DFT results

## ZrVCu [Imma]
DFT-r2SCAN results
remark: doubtful: a missing or small moment may come from starting with too little spin, or none
E_form: 0.00 eV atom⁻¹

## ZnRu2V [P4/mmm]
DFT-PBEsol results
E_form: -0.22 eV atom⁻¹

## CuAu7 [Fm-3m]
SG4 results
E_form: 0.00 eV atom⁻¹

## Sr3W2O9 [R-3m]
PBEsol+D3(BJ) results
E_form: -2.81 eV atom⁻¹

## CaRhO6I [P312]
LAK results
E_form: -1.48 eV atom⁻¹

## TiAg3LiSe4 [P-43m]
r2SCAN+D3(BJ)-ATM results
E_form: -0.69 eV atom⁻¹

## CaRbSb [P4/nmm]
DFT-HSE06 results
E_form: -0.91 eV atom⁻¹

## Pt3Co3Mo2CrTa3 [P-1]
DFT (LDA) results
remark: doubtful: it includes the strain energy of another functional's geometry
E_form: -0.31 eV atom⁻¹